1. MoAl5 (P6322, No. 182): PET-OMAD-S (machine-learned potential) energy difference ΔE with respect to the P321 phase 1.18 meV per atom